Calculated properties

1. Σ83 (119)[1-10] symmetric tilt grain boundary in diamond-cubic Si: r²SCAN (remark: a lower structure may exist; may depend on the cell's size) shortest Si-Si distance 2.28 Å